DFT results

CsScCdBr₆ in P312, trigonal / GGA-PBEsol (remark: without LO-TO splitting) / highest-frequency Γ mode without LO–TO splitting 253 cm-1